DFT results

| compound | symmetry | system | method | theoretical band gap [eV] | experiment |
|---|---|---|---|---|---|
| BaTiRhP2 | F222 | - | LDA | 0.0 | - |
| Br3CsK2 | Immm, orthorhombic | - | GW (G0W0@HSE06) | 7.2 | - |
| Li2GaAlO4 | I-4 | - | r²SCAN+D3(BJ) | 4.9 | - |
| Cd3Te4Zn | Amm2, orthorhombic | uniaxially strained by -3% along [100] | PBE0-1/3 | 2.6 | - |
| Mg3Se2Te3Zn2 | R3m, rhombohedral | biaxially strained by +2% in the (10-10) plane | DD-RSH-CAM | 2.2 | - |
| BeCdHgS3 | Cm, monoclinic | - | r2SCAN | 1.2 | - |
| Br2Fr2K2O | I4/mmm, tetragonal | - | r²SCAN+D3(BJ)-ATM | 1.4 | - |
| PRuSe | P21/c, monoclinic | at 3 gigapascals | N12-SX | 0.9 | - |
| CsKNa2Se2 | P4mm, tetragonal | at the lattice parameters of CsKNa2S2 | PBEsol | 2.2 | - |
| C6Si5Sn | P3m1, trigonal | biaxially strained by -1.6% in the (0001) plane | HSE06 | 1.4 | - |
| CaO6Sc2Zr | R-3, rhombohedral | - | DSH | 7.9 | - |
| F6TiZn | Fm-3m, cubic | biaxially strained by -3% in the (001) plane | MS-PBEl | 4.4 | - |
| AgGa4AlS8 | P-42m | - | r²SCAN+SOC | 1.7 | - |
| TiPt2In | P4/mmm | - | PBEsol | 0.0 | - |
| CdSnTe2 | P3m1, trigonal | biaxially strained by +1.5% in the (0001) plane | HSEsol | 0.3 | - |
| Co3NiSi2 | P-4m2, tetragonal | - | HSE06 | 0.0 | - |
| Al3Ni2 | Immm, orthorhombic | - | PBEsol+DMFT | 0.0 | - |
| AlAuCuGa | Cmme, orthorhombic | at the lattice parameters of IrCuGaAl | HSE06 | 0.0 | - |
| Ag2Ga2S3Te | C2, monoclinic | - | LDA | 0.7 | - |
| Mo2TiSi3 | Amm2 | - | r²SCAN+SOC | 0.0 | - |
| AgCuSn8 | C222, orthorhombic | - | HISS | 0.0 | - |
| cubic AlN | F-43m, cubic | under uniaxial strain of -3% in the [110] direction, other dimensions fixed | GW (G0W0@HSE06) | 5.2 | unstrained AlN (zincblende, F-43m): band gap 5.34 eV |
| AlHg3La | I4mm, tetragonal | - | HSEsol | 0.0 | - |
| BaF6Fr2Sr | Fm-3m, cubic | - | HSE06 | 7.4 | - |